Simulation summary

Sn3SiGe4 (space group Cm), In substituting for Sn (site 1 of 3), 1 in 12 / PBE / energy of substitution 0.31 eV
ordered Mg0.5Zn0.5O (space group R-3m, rhombohedral), F at the O position, 1/14 substitution / PBE (remark: doubtful: it includes the strain energy of another functional's geometry) / energy of substitution 0.87 eV
Li4NiHg2Sn (space group R3m), Co substituting for Ni, 1 in 4 / WC (remark: doubtful: it includes the strain energy of another functional's geometry) / energy of substitution 0.68 eV
Li7Pb2 (space group Cmmm, orthorhombic), Sb at the Pb position (next to 13 Li and 1 Pb), 1/8 substitution / r²SCAN+rVV10 / energy of substitution -1.18 eV